monoclinic Y6As2SbBi3 [C2/m] (at 1 GPa) was studied in DFT (PBEsol), where its D(E) averaged from about 0.4 eV below to about 0.4 eV above EF equals 0.188 states/eV per atom.
Si3GeSn2 [P3m1] (-3% biaxial strain in the (0001) plane, other dimensions held) was studied in hybrid DFT (HSE06), where its D(E) averaged from about 0.4 eV below to about 0.4 eV above EF equals 0.122 states/eV per atom.